Calculated properties

According to LAK on r²SCAN geometries, a Zn atom (bonded to 3 O; 2.95 Å from the defect) at interstitial H (charge -1; as a hydroxyl; nearest metals In at 2.7 Å, In at 2.8 Å, In at 2.8 Å, Ga at 2.8 Å and Ga at 2.9 Å) in reduced-density amorphous InGaZnO$_{4}$ (ρ = 4.75 g cm⁻³) (remark: such values missed their lab check; a learned potential made the glass; it may ionize in a larger cell; metals trap two of the electrons, and in HSE06 such forms are almost never as stable as charge +1; includes a lasting rearrangement of the glass) has a ⁶⁷Zn NMR quadrupolar coupling parameter C_Q of 49.4 MHz.